{"formula": "CoAgSn2", "sg": "Pmn21", "case": "(100) surface, 7.8 Å film", "xc": "PET-OMat-S (machine-learned potential)", "surface energy [J/m²]": 0.41}
{"formula": "Ti2NbCN2", "sg": "#71", "case": "(001) facet, 9.1-Å-thick slab", "xc": "SevenNet-0 (machine-learned potential)", "surface energy [J/m²]": 2.40}
{"formula": "ordered In0.5Ga0.5Sb", "sg": "#156", "case": "(11-20) facet, 4.5-Å-thick slab", "xc": "PBE", "remark": "doubtful: it includes the strain energy of another functional's geometry", "surface energy [J/m²]": 0.31}
{"formula": "tantalum pentoxide (Ta2O5)", "sg": "#59", "case": "(010) facet, 6.5-Å-thick slab", "xc": "SevenNet-l3i5 (machine-learned potential)", "surface energy [J/m²]": 0.71}
{"formula": "Hf3SiO8", "sg": "#65", "case": "(100) facet, 9.9-Å-thick slab", "xc": "r2SCAN", "remark": "doubtful: it includes the strain energy of another functional's geometry", "surface energy [J/m²]": 1.43}
{"formula": "TaSiAs", "sg": "#129", "case": "(100) facet, 5.3-Å-thick slab", "xc": "PET-OMAD-S (machine-learned potential)", "surface energy [J/m²]": 2.13}
{"formula": "Ti2CN", "sg": "#164", "case": "(10-10) facet, 7.8-Å-thick slab", "xc": "r2SCAN", "remark": "doubtful: it includes the strain energy of another functional's geometry", "surface energy [J/m²]": 2.60}
{"formula": "beta-TaNO", "sg": "#14", "case": "(001) facet, 7.6-Å-thick slab", "xc": "SCAN", "remark": "doubtful: it includes the strain energy of another functional's geometry", "surface energy [J/m²]": 1.73}
{"formula": "ordered Zr0.5Ti0.5Si", "sg": "#31", "case": "(100) facet, 3.7-Å-thick slab", "xc": "SevenNet-l3i5 (machine-learned potential)", "surface energy [J/m²]": 1.93}
{"formula": "Zr2CN", "sg": "#166", "case": "(11-20) facet, 6.5-Å-thick slab", "xc": "PBEsol", "surface energy [J/m²]": 3.22}
{"formula": "ordered Sn0.5Ge0.25Si0.25", "sg": "#8", "case": "(010) facet, 5.5-Å-thick slab", "xc": "revPBE", "surface energy [J/m²]": 0.22}
{"formula": "Co", "sg": "Fm-3m", "case": "(001) surface, 19.3 Å film", "expt.": "Co (Fm-3m): mean surface energy = 2.282 J/m² (high temperature, near melting point)", "xc": "EAM (force field)", "surface energy [J/m²]": 2.47}